crystal	symmetry	system	method	result
Mg4Sc5Al	P4/mmm	-	r2SCAN+rVV10	density of electronic states g(E) within roughly 0.4 eV on either side of the Fermi level 0.868 states/eV per atom
PtIn2	Fm-3m	Pt-site Cr (Cr_Pt), 1-in-8 replacement	TM	density of electronic states g(E) within roughly 0.4 eV on either side of the Fermi level 0.436 states/eV per atom; electron spin polarization in an energy window around E_F -2.90 %; total spin magnetic moment of the cell 3.597 μB; maximum atom-resolved spin moment 3.455 μB
Ag2Cu2TeO6	-	(010) film, about 9 Å thick (on the ordered crystal's own axes), with Zn for the outermost Cu	BEEF-vdW	maximum atom-resolved spin moment 0.552 μB
Mg2FeGa3	Cmcm	-	PBEsol+DMFT	largest long-lived d-shell local moment in the paramagnetic state 0.764 μB; largest instantaneous d-shell magnetic moment 1.866 μB; quasiparticle mass enhancement 1.728
Hf2TaS3Te3	-	Te-site Sb (Sb_Te) (site 2 of 3) in a sheet, 1-in-9 replacement	DFT (r2SCAN)	work function 4.7 eV
Ti2Rh	I4/mmm	Rh-site Na (Na_Rh), 1-in-9 replacement	DFT (PBEsol)	substitution energy E_sub 4.3 eV
titanium monoselenide (TiSe)	P-6m2	(11-20) facet, 6.7 Å thin film	DFT (r2SCAN)	ionization potential 3.9 eV
(11-20)-oriented YH2Cl surface	P6/mmm	15.2 Å thin film	DFT (LDA)	computed bandgap energy 0.6 eV